Computed values

formula & space group & case & functional & remark & result \\
\hline
RhAuIn4 & P4/mmm & (001) surface, ending in half a plane of Au over 2 In & r2SCAN & - & shift of the outer Au atoms toward the vacuum, relative to the slab midplane -0.36 Å \\
Ga$_{27}$As$_{26}$N & P1 & H interstitial & r2SCAN with HSE06 band edges & - & E(1+/0) - E$_{VBM}$ 0.86 eV; E$_{CBM}$ - E(1+/0) 0.20 eV \\
Mg$_3$B$_2$O$_6$ & Pnnm & Mg-site vacancy, 2a site, fractional coordinates 0, 0, 0, growth limit where the defect forms most readily & r2SCAN with HSE06 band edges & - & formation energy in the +2 charge state with the Fermi level at the valence band maximum 3.08 eV; formation energy in the -1 charge state with the Fermi level at the valence band maximum 4.91 eV; formation energy in the -2 charge state with the Fermi level at the valence band maximum 7.83 eV \\
VCu$_3$Se$_4$ & P$\bar{4}$3m & Se-site vacancy & r2SCAN with HSE06 band edges & further charges may be stable & E(1+/0) - E$_{VBM}$ 0.80 eV; E$_{CBM}$ - E(1+/0) 0.93 eV \\
VOF3 & P21/c & (100) surface, ending in F over O & r2SCAN+rVV10 & - & shift of the outer F atoms toward the vacuum, relative to the slab midplane -0.01 Å \\
Ga$_3$Y$_5$ & P4/ncc & (101) slab, top layer Y, then a half layer of Ga, Y and 2 Ga & r2SCAN & - & shift of the outer Y atoms toward the vacuum, relative to the slab midplane -0.41 Å \\
BaIr2B2 & I4/mmm & (101) surface, ending in B over Ir & r2SCAN & - & work function φ 4.24 eV \\
wurtzite AlN & - & Si substitutional on Al & r2SCAN & - & E(1+/1-) - E$_{VBM}$ 4.95 eV \\
GaKH$_4$ & Pnma & Zn substitutional on Ga, assuming phase equilibrium with the bulk decomposition products & r2SCAN with HSE06 band edges & further charges may be stable & defect formation energy with E$_F$ halfway between the VBM and CBM 1.22 eV \\
KBOF$_2$ & P2$_1$/c & Ba substitutional on K, on the 4e position, fractional coordinates 0.35, 0.72, 0.85 & r2SCAN with HSE06 band edges & further charges may be stable & E(1+/0) - E$_{VBM}$ 6.61 eV; E$_{CBM}$ - E(1+/0) 1.50 eV \\
CoSBr & Pmmn & - & r2SCAN+rVV10 & - & layer thickness between outermost atomic planes 5.37 Å; basal spacing of the crystal 7.90 Å; distance of closest approach between atoms of different layers 3.77 Å \\
zinc-blende Si$_{0.5}$Ge$_{0.5}$ & - & Si-site vacancy adjacent to a H interstitial, alloy with ordered site occupancy & HSE06 & - & association energy ((V$_\text{Si}$-H$_\text{i}$)$^{1+}$ formed from V$_\text{Si}^{0}$ + H$_\text{i}^{1+}$, energy released on pairing) 1.62 eV; association energy ((V$_\text{Si}$-H$_\text{i}$)$^{0}$ formed from V$_\text{Si}^{1-}$ + H$_\text{i}^{1+}$, energy released on pairing) 1.89 eV; association energy ((V$_\text{Si}$-H$_\text{i}$)$^{1-}$ formed from V$_\text{Si}^{0}$ + H$_\text{i}^{1-}$, energy released on pairing) 2.07 eV; association energy ((V$_\text{Si}$-H$_\text{i}$)$^{2-}$ formed from V$_\text{Si}^{1-}$ + H$_\text{i}^{1-}$, energy released on pairing) 1.59 eV; association energy ((V$_\text{Si}$-H$_\text{i}$)$^{3-}$ formed from V$_\text{Si}^{2-}$ + H$_\text{i}^{1-}$, energy released on pairing) 1.37 eV \\
Cr$_2$VC & Cmcm & Nb at infinite dilution & r2SCAN & it replaces V; with a chemical potential of -1.2 eV for the replaced atom & solution energy referenced to the solute's elemental chemical potential -0.78 eV \\
orthorhombic perovskite CuSeO$_3$ & - & (001) slab, top layer O, then 2 O, from the bulk band edges & r2SCAN & - & ionization potential (IP) 6.12 eV \\
ZnNi$_2$O$_5$ & C2/m & (100) slab, top layer Zn, then O & r2SCAN & - & azimuthally averaged tensile surface stress -0.6 N/m \\
AgIn2AsTe2 & I-4m2 & (001) surface, ending in half a plane of Ag over Te, from the bulk band edges & HSE06 & - & electron affinity (EA) 4.55 eV \\
CdRbCl$_3$ & Pnma & interstitial Rb & HSE06 & further charges may be stable & E(1+/0) - E$_{VBM}$ 4.18 eV; E$_{CBM}$ - E(1+/0) 0.93 eV \\
NbInO$_4$ & P2/c & H interstitial & r2SCAN with HSE06 band edges & further charges may be stable & photoluminescence linewidth at 300 K for recombination of a valence-band hole with the defect in charge state 0 0.63 eV \\
CrB-type VB & - & (010) slab, top layer V, then B & r2SCAN & - & E$_{surf}$ 4.06 J/m^2 \\
Ca$_5$B$_3$O$_9$F & Cm & F-site vacancy & r2SCAN with HSE06 band edges & - & zero-phonon line for hole capture in charge state 0 3.44 eV; Franck-Condon shift d$_{FC}$ for capture of a hole by a center of charge 0 1.09 eV; mean phonon energy E$_{ph}$ for capture of a hole by the 0 charge state 52 meV; lower bound to the Huang-Rhys S factor for hole capture at a centre in charge state 0 20.9; classical barrier height E$_b$ for nonradiative h⁺ capture at q = 0 1.27 eV; emission peak energy for radiative hole capture in charge state 0 2.35 eV \\
Rh$_4$Sc$_5$Si$_{10}$ & P4/mbm & (110) slab, top layer a half layer of Sc, then 2 Si & r2SCAN & - & azimuthally averaged tensile surface stress 1.4 N/m \\
Sr2CaBi2 & P-3m1 & (0001) surface, ending in Sr over Bi & r2SCAN+rVV10 & - & shift of the outer Sr atoms toward the vacuum, relative to the slab midplane -0.12 Å \\
U$_3$O$_{10}$H$_2$ & P$\bar{1}$ & H vacancy diffusion, ion charge: 1, path: the easiest & r2SCAN on a learned potential's paths & - & migration energy 1.25 eV \\
In$_2$PbF$_4$ & I4/mmm & - & r2SCAN+rVV10 & - & volume per atom 18.4 A^3/atom \\